Calculated properties

alpha-gallium fluoride, (10-10)-oriented surface, film 7.2 angstroms in thickness
functional: DFT-PBEsol
E<sub>vac</sub> − E<sub>VBM</sub>: 9.66 eV

Ga<sub>2</sub>Ca<sub>3</sub>O<sub>6</sub> (space group No. 139), (101)-oriented surface, film 11.1 angstroms in thickness
functional: HSE12
E<sub>vac</sub> − E<sub>VBM</sub>: 6.42 eV

Ca4InSb (space group P4/mmm), (101) surface, 4.3 Å film
functional: DFT (r2SCAN)
E<sub>vac</sub> − E<sub>VBM</sub>: 2.49 eV

Cd3S2Te (space group Imm2), (100) surface, 6.4 Å film
functional: DFT (r2SCAN)
E<sub>vac</sub> − E<sub>VBM</sub>: 5.88 eV

GaIn<sub>5</sub>P<sub>6</sub> (space group No. 5), (100)-oriented surface, film 18.5 angstroms in thickness
functional: HISS
E<sub>vac</sub> − E<sub>VBM</sub>: 5.83 eV

LuYO<sub>3</sub> (space group No. 148), (0001)-oriented surface, film 9.9 angstroms in thickness
functional: hybrid DFT (HSE06)
E<sub>vac</sub> − E<sub>VBM</sub>: 4.43 eV

InCdPSe, (11-20)-cut slab, ~8 Å thick, indexed on the ordered crystal's axes, outermost P replaced by As
functional: TASK
E<sub>vac</sub> − E<sub>VBM</sub>: 5.61 eV

P2WO8, sheet
functional: HISS
E<sub>vac</sub> − E<sub>VBM</sub>: 11.78 eV

AgSrTeF (space group No. 129), (100)-oriented surface, film 4.3 angstroms in thickness
functional: DFT (LDA)
E<sub>vac</sub> − E<sub>VBM</sub>: 4.00 eV

cesium sulfide (Cs<sub>2</sub>S) (space group No. 62), (110)-oriented surface, film 13.5 angstroms in thickness
functional: HSE03
E<sub>vac</sub> − E<sub>VBM</sub>: 2.97 eV

Zr<sub>2</sub>Hf<sub>3</sub>S<sub>5</sub>Se<sub>5</sub> (space group No. 8), two-dimensional crystal, thickness 1 layer
functional: HSE06+D3(BJ)
E<sub>vac</sub> − E<sub>VBM</sub>: 6.39 eV

ZrS2, sheet
functional: hybrid DFT (HSE06)
E<sub>vac</sub> − E<sub>VBM</sub>: 7.11 eV

SnCdSb<sub>2</sub>, (110)-cut slab, ca. 14 Å thick, outermost antimony exchanged for phosphorus
functional: DFT (r2SCAN)
E<sub>vac</sub> − E<sub>VBM</sub>: 4.85 eV

CeCuOTe (space group P4/nmm), (100) surface, 6.0 Å film
functional: DFT (r2SCAN)
E<sub>vac</sub> − E<sub>VBM</sub>: 2.88 eV

Cd3Se2Te (space group Cc), (010) surface, 3.8 Å film
functional: mTASK
E<sub>vac</sub> − E<sub>VBM</sub>: 5.57 eV

Cs<sub>2</sub>PoAt<sub>6</sub> (space group No. 225), (111)-oriented surface, film 13.8 angstroms in thickness
functional: HISS
E<sub>vac</sub> − E<sub>VBM</sub>: 6.25 eV

YKFr<sub>2</sub>Br<sub>6</sub> (space group No. 225), (110)-oriented surface, film 16.5 angstroms in thickness
functional: DFT-PBEsol
E<sub>vac</sub> − E<sub>VBM</sub>: 6.19 eV

CdZn2STe2 (space group Imm2), (010) surface, 12.8 Å film
functional: HISS+SOC
E<sub>vac</sub> − E<sub>VBM</sub>: 5.75 eV

KICl2 (space group P63/mmc), (11-20) surface, 12.5 Å film
functional: DFT-PBEsol
E<sub>vac</sub> − E<sub>VBM</sub>: 5.80 eV

Hg<sub>2</sub>MgTe<sub>3</sub> (space group No. 9), (010)-oriented surface, film 6.9 angstroms in thickness
functional: PBEsol+D3(BJ)
E<sub>vac</sub> − E<sub>VBM</sub>: 5.08 eV

Zn<sub>3</sub>HgS<sub>4</sub> (space group No. 156), (11-20)-oriented surface, film 9.6 angstroms in thickness
functional: EV93
E<sub>vac</sub> − E<sub>VBM</sub>: 5.56 eV

SnGe5 (space group Cmc21), (110) surface, 12.3 Å film, hydrogen-capped
functional: revTPSS
E<sub>vac</sub> − E<sub>VBM</sub>: 4.42 eV

scheelite-type barium tungstate (space group No. 88), (001)-oriented surface, film 12.5 angstroms in thickness
functional: DFT (r2SCAN)
E<sub>vac</sub> − E<sub>VBM</sub>: 7.21 eV

KLiS (space group P63/mmc), (11-20) surface, 4.2 Å film
functional: BEEF-vdW
E<sub>vac</sub> − E<sub>VBM</sub>: 3.92 eV